According to GGA-PBE, PbSrTi2O6 (space group P4/mmm) (remark: doubtful) has an effective mass of electrons of 0.64 m₀.
At the GGA-PBEsol level, Ti$_2$MgCaO$_6$ (space group Imm2) shows an effective mass of electrons of 0.89 m₀.
According to GGA-PBE, Sn2CSiO8 (space group C2) (+3% biaxial strain in the (100) plane, other dimensions held) has an effective mass of electrons of 0.61 m₀.
At the GGA-PBEsol level, a sheet of CdH2O2 shows an effective mass of electrons of 0.44 m₀.